Computed values

The (100) surface of TiRuO3 (P21/m) (10.4 Å film) was studied in GGA-PBEsol, where its conduction band minimum below the vacuum level equals 5.32 eV.